Ta3Cr3C (space group No. 227) by r²SCAN -> average QTAIM atomic volume of Ta 14.4 Å³, average QTAIM atomic volume of Cr 13.2 Å³, average QTAIM atomic volume of C 11.0 Å³
CrMn5Co2 (space group No. 139) by r²SCAN -> average QTAIM atomic volume of Cr 12.4 Å³, average QTAIM atomic volume of Mn 12.4 Å³, average QTAIM atomic volume of Co 13.9 Å³
LaBiO2S (space group No. 11) by r²SCAN -> average QTAIM atomic volume of La 19.6 Å³, average QTAIM atomic volume of Bi 21.4 Å³, average QTAIM atomic volume of O 13.8 Å³, average QTAIM atomic volume of S 33.2 Å³
Ba2ZnSi3 (space group No. 69) by r²SCAN -> average QTAIM atomic volume of Ba 28.2 Å³, average QTAIM atomic volume of Zn 20.8 Å³, average QTAIM atomic volume of Si 25.9 Å³
C18H16FNO (space group No. 4) by r2SCAN+rVV10 -> average QTAIM atomic volume of C 10.3 Å³, average QTAIM atomic volume of H 6.7 Å³, average QTAIM atomic volume of O 12.7 Å³, average QTAIM atomic volume of N 11.0 Å³, average QTAIM atomic volume of F 16.7 Å³
BaMgPtAl (space group No. 160) by r²SCAN -> average QTAIM atomic volume of Ba 32.9 Å³, average QTAIM atomic volume of Mg 12.4 Å³, average QTAIM atomic volume of Pt 47.5 Å³, average QTAIM atomic volume of Al 14.5 Å³
Na3LiHf2Se6 (space group No. 12) by r²SCAN -> average QTAIM atomic volume of Na 9.4 Å³, average QTAIM atomic volume of Li 4.0 Å³, average QTAIM atomic volume of Hf 13.3 Å³, average QTAIM atomic volume of Se 36.0 Å³
BaPd2Sb2 (space group I4/mmm) by r2SCAN+rVV10 -> average QTAIM atomic volume of Ba 25.9 Å³, average QTAIM atomic volume of Pd 22.4 Å³, average QTAIM atomic volume of Sb 25.6 Å³